Simulation summary

Within r²SCAN+rVV10, amorphous Zn12Sn11.2In9.6Ga7.2O59.8 (remark: a learned potential made the glass; this method failed its lab check; its conductivities tend to be low) is found to have a thermal conductivity at 300 K from Allen-Feldman theory of 0.824 W m-1 K-1 and a Dth at 300 K of 0.316 mm²/s.
amorphous La19.4Hf17.2O63.4 was studied in r²SCAN+rVV10 (remark: a learned potential made the glass; this method failed its lab check; its conductivities tend to be low), where its thermal conductivity at 300 K from Allen-Feldman theory equals 0.720 W m-1 K-1 and its Dth at 300 K equals 0.325 mm²/s.